{"formula": "Ru (ruthenium)", "sg": "P63/mmc, No. 194", "case": "pair of an off-centre F in a vacant Ru site and a substitutional S on the Ru site, cell with 96 lattice sites, actual separation 2.58 Å, nominal site separation 2.65 Å, no bridging host atom, F 2-fold coordinated to Ru", "xc": "r²SCAN", "change in the relaxation volume on pairing [Å³]": -0.1, "largest displacement of a host atom [Å]": 0.07, "Bader charge of F [e]": -0.68, "shortest F-Ru distance [Å]": 2.09, "displacement of F off the lattice site [Å]": 0.83, "Bader charge of S [e]": -0.51}